HSE06 gives Y<sub>5</sub>SnS<sub>4</sub>(001) (I4/m) (11.2-Å-thick slab) (remark: doubtful: it includes the strain energy of another functional's geometry) a γ<sub>surf</sub> of 0.51 J m-2.
HSE06 gives HfPd<sub>2</sub>Au(110) (P4/mmm) (9.7-Å-thick slab) (remark: doubtful: it includes the strain energy of another functional's geometry) a γ<sub>surf</sub> of 1.37 J m-2.
vdW-DF-C09 gives Mg<sub>3</sub>LaY<sub>2</sub>Ir<sub>3</sub>(010) (Amm2) (6.3-Å-thick slab) (remark: doubtful: it includes the strain energy of another functional's geometry) a γ<sub>surf</sub> of 1.73 J m-2.
PET-OMat-S (machine-learned potential) predicts that Ti<sub>3</sub>Ni<sub>3</sub>Ge<sub>2</sub>Si(10-10) (P-62m) (10.7-Å-thick slab) has a γ<sub>surf</sub> of 2.03 J m-2.
PBEsol gives HfZr<sub>2</sub>N(010) (Immm) (4.4-Å-thick slab) a γ<sub>surf</sub> of 1.78 J m-2.
HSE06 predicts that Ag<sub>5</sub>Ga<sub>4</sub>(100) (I4/mmm) (9.9-Å-thick slab) (remark: doubtful: it includes the strain energy of another functional's geometry) has a γ<sub>surf</sub> of 0.66 J m-2.
vdW-DF3-opt2 predicts that Pb<sub>3</sub>Se<sub>2</sub>Te(11-20) (P-3m1) (8.8-Å-thick slab) (remark: doubtful: it includes the strain energy of another functional's geometry) has a γ<sub>surf</sub> of 0.44 J m-2.
LDA predicts that LaAg<sub>5</sub>Zn<sub>7</sub>(100) (C2) (13.7-Å-thick slab) (remark: doubtful: it includes the strain energy of another functional's geometry) has a γ<sub>surf</sub> of 1.26 J m-2.
r2SCAN gives the (11-20) surface of In3Cu2Co2Sb3 (P3m1) (6.2 Å film) (remark: doubtful: it includes the strain energy of another functional's geometry) a γ<sub>surf</sub> of 0.76 J m-2.
r2SCAN predicts that YScInN<sub>3</sub>(100) (P4/nmm) (9.9-Å-thick slab) has a γ<sub>surf</sub> of 2.11 J m-2.
vdW-DF-cx gives Sn<sub>2</sub>Se<sub>3</sub>(0001) (R-3c) (13.0-Å-thick slab) (remark: doubtful: it includes the strain energy of another functional's geometry) a γ<sub>surf</sub> of 0.24 J m-2.
PBEsol gives UPAs(100) (P4/nmm) (9.5-Å-thick slab) a γ<sub>surf</sub> of 1.64 J m-2.
HSEsol predicts that the (100) surface of CoCrAs2 (Pmn21) (5.2 Å film) (remark: doubtful: it includes the strain energy of another functional's geometry) has a γ<sub>surf</sub> of 1.38 J m-2.
r2SCAN+rVV10 predicts that inverse Heusler Fe<sub>2</sub>CoGe(110) (4.0-Å-thick slab) has a γ<sub>surf</sub> of 2.09 J m-2.
AM05 predicts that the (110) surface of Ni5Ge (Cmme) (6.0 Å film) (remark: doubtful: it includes the strain energy of another functional's geometry) has a γ<sub>surf</sub> of 2.25 J m-2.
BLYP gives NbRhCuIn(110) (F-43m) (4.4-Å-thick slab) (remark: doubtful: it includes the strain energy of another functional's geometry) a γ<sub>surf</sub> of 0.89 J m-2.